compound	space group	method	remark	result
Ru5W2	R-3m	HSE06	-	DOS within ~0.2 eV of E_F 0.856 states/eV per atom
zircon-type LuVO4	I41/amd	PBEsol	doubtful	harmonic mean of the directional hole effective masses 6.748 m_e